Crystal	Symmetry	Method	Result
Hf2NiIr5	Pbam, No. 55	r2SCAN	PDOS(E_F) of hafnium 5d orbitals per eV per atom of Hf 0.24; PDOS(E_F) of nickel 3d orbitals per eV per atom of Ni 0.58; PDOS(E_F) of iridium 5d orbitals per eV per atom of Ir 0.55
LaPd3Bi3	P6_3/m, No. 176	r2SCAN+rVV10	PDOS(E_F) of lanthanum 5d orbitals per eV per atom of La 0.81; PDOS(E_F) of lanthanum 4f orbitals per eV per atom of La 0.061; PDOS(E_F) of palladium 4d orbitals per eV per atom of Pd 0.25; PDOS(E_F) of bismuth 6s orbitals per eV per atom of Bi 0.059; PDOS(E_F) of bismuth 6p orbitals per eV per atom of Bi 0.75
CaCu10In	Pmmm	r2SCAN	PDOS(E_F) of calcium 3d orbitals per eV per atom of Ca 0.29; PDOS(E_F) of copper 3d orbitals per eV per atom of Cu 0.11; PDOS(E_F) of indium 5s orbitals per eV per atom of In 0.12; PDOS(E_F) of indium 5p orbitals per eV per atom of In 0.79
MgFe2Pd8	C2/m, No. 12	r2SCAN	PDOS(E_F) of iron 3d orbitals per eV per atom of Fe 0.93; PDOS(E_F) of palladium 4d orbitals per eV per atom of Pd 0.31
CrRhSe4	C2/m, No. 12	r2SCAN+rVV10	PDOS(E_F) of chromium 3d orbitals per eV per atom of Cr 0.42; PDOS(E_F) of rhodium 4d orbitals per eV per atom of Rh 0.65; PDOS(E_F) of selenium 4p orbitals per eV per atom of Se 0.58
Ca8Mg2Au	C2/m, No. 12	r2SCAN	PDOS(E_F) of calcium 3d orbitals per eV per atom of Ca 0.94; PDOS(E_F) of gold 5d orbitals per eV per atom of Au 0.037
ThWB4	Cmmm	r2SCAN	PDOS(E_F) of thorium 6d orbitals per eV per atom of Th 0.28; PDOS(E_F) of thorium 5f orbitals per eV per atom of Th 0.29; PDOS(E_F) of tungsten 5d orbitals per eV per atom of W 0.99; PDOS(E_F) of boron 2p orbitals per eV per atom of B 0.083
Ti4VFe	C2/m, No. 12	r2SCAN	PDOS(E_F) of titanium 3d orbitals per eV per atom of Ti 0.71; PDOS(E_F) of vanadium 3d orbitals per eV per atom of V 0.68; PDOS(E_F) of iron 3d orbitals per eV per atom of Fe 0.30